Computed values

## HfRh3B (Pm-3m), holes
r2SCAN with spin–orbit coupling results
remark: The undoped crystal's own electrons and holes change the coefficient by 10 μV/K or more up to 10²⁰ per cm³ at 300 K, up to 10²¹ at 600 K and up to 10²¹ at 900 K, and the second set's often at heavier doping and lower temperature too. Those values, of which some even have their sign reversed, hang on the gap, and on giving electrons and holes the same relaxation time. r2SCAN usually makes a gap too narrow. HSE06 gives these bands a gap of 0.11 eV
S (600 K, doping 1e+18 cm⁻³): -12 uV/K
S (600 K, doping 1e+19 cm⁻³): -2 uV/K
S (600 K, doping 1e+20 cm⁻³): 102 uV/K
S (600 K, doping 1e+21 cm⁻³): 176 uV/K

## La2Ti3O9 (P-1, no. 2), electrons
r2SCAN with spin–orbit coupling results
S (600 K, doping 1e+18 cm⁻³): -714 uV/K
S (600 K, doping 1e+19 cm⁻³): -516 uV/K
S (600 K, doping 1e+20 cm⁻³): -316 uV/K
S (600 K, doping 1e+21 cm⁻³): -108 uV/K

## half-Heusler HoPtBi, holes
HSE06 results
S (600 K, doping 1e+18 cm⁻³): 53 uV/K
S (600 K, doping 1e+19 cm⁻³): 108 uV/K
S (600 K, doping 1e+20 cm⁻³): 135 uV/K
S (600 K, doping 1e+21 cm⁻³): 42 uV/K

## CuAu-I-type Ga2SbAs, electrons
HSE06 with spin–orbit coupling results
S (600 K, doping 1e+18 cm⁻³): -341 uV/K
S (600 K, doping 1e+19 cm⁻³): -195 uV/K
S (600 K, doping 1e+20 cm⁻³): -85 uV/K